Calculated properties

Within r²SCAN+rVV10, P-6m2 MoC(11-20) on Pmc21 AlGaN2(100) [wurtzite (11-20)] (remark: this method failed a lab check: work of separation) is found to have a work of separation of 2.66 J/m². Within r²SCAN+rVV10, a film of I4/mmm ZrAl3(101) on Fm-3m ZrO2(110) is found to have a shortest distance across of 1.78 Å and an interface dipole of 2.40 eV.